We ran r²SCAN+rVV10 on a cluster of 5 Ru atoms on TiN(111) where the next N layer is replaced in full by NH (unreacted with the surface) (remark: this method missed its lab check; a much lower form may have been missed; rests on an intact structure that is metastable against reacting with the surface; an idealized termination) and found that its energy of the heaped or upright form less the flat-lying form is -4.00 eV.
When Ru_5 on the (101) face of α-cristobalite SiO2, single silanol number 4.9 OH/nm² (unreacted with the surface) is calculated with r²SCAN+rVV10 (remark: this method missed its lab check; may include a change of the surface itself; rests on an intact structure that is metastable against reacting with the surface; the program warned about an electronic state), the energy of the heaped or upright form less the flat-lying form is -2.12 eV.
We ran r²SCAN+rVV10 on a 5-atom Ag cluster on the bare α-Al2O3(0001) surface (unreacted with the surface) (remark: this method missed its lab check; the flat form isn't level) and found that its energy of the heaped or upright form less the flat-lying form is 0.27 eV.
When a W cluster of 2 atoms on θ-TaN(0001) with the next N layer fully replaced by NH (unreacted with the surface) is calculated with r²SCAN+rVV10 (remark: this method missed its lab check; rests on an intact structure that is metastable against reacting with the surface; the slab's magnetism may be an artefact; an idealized termination), the energy of the heaped or upright form less the flat-lying form is 0.53 eV.
We ran r²SCAN+rVV10 on a 5-atom Ta cluster on bare Si(100), with buckled dimers (p(2×2)) (unreacted with the surface) (remark: this method missed its lab check; an atom lies within the surface; a larger cell may hold a lower, longer shape; rests on an intact structure that is metastable against reacting with the surface; the flat form isn't level) and found that its energy of the heaped or upright form less the flat-lying form is -0.23 eV.
When Pt cluster with 6 atoms on a free-standing MoS2 single layer containing V_S at one in 16 top S sites (unreacted with the surface) is calculated with PBEsol (remark: the same calculation in r2SCAN+rVV10 missed its lab check; the flat form isn't level), the energy of the heaped or upright form less the flat-lying form is -2.01 eV.
We ran HSE06+D3(BJ)//r²SCAN+rVV10 on ruthenium cluster (n = 2) on a monolayer WS2 support (unreacted with the surface) (remark: the same calculation in r2SCAN+rVV10 missed its lab check; rests on an intact structure that is metastable against reacting with the surface; the program warned about an electronic state) and found that its energy of the heaped or upright form less the flat-lying form is 0.94 eV.
We ran RPBE on a 4-atom Mo cluster on Ti(0001) (unreacted with the surface) (remark: the same calculation in r2SCAN+rVV10 missed its lab check; rests on an intact structure that is metastable against reacting with the surface; the slab's magnetism may be an artefact) and found that its energy of the heaped or upright form less the flat-lying form is 1.31 eV.
When a 2-atom Ag cluster on Ru(0001), with a full layer of H in fcc hollows (unreacted with the surface) is calculated with RPBE (remark: the same calculation in r2SCAN+rVV10 missed its lab check), the energy of the heaped or upright form less the flat-lying form is 0.27 eV.